{"compound": "I4 K1 Na3", "space_group": "Pm3̄m", "method": "HSE06+D3(BJ)", "calculated largest gap near EF [eV]": 4.551, "calculated energy gap between occupied and unoccupied states [eV]": 4.551}
{"compound": "SiO₂ (silicon dioxide)", "system": "thin film exposing the (110) face, approximately 12 Å thick, with S on the outermost O sites", "method": "PBE+D3(BJ)", "CBM depth below vacuum [eV]": 4.0}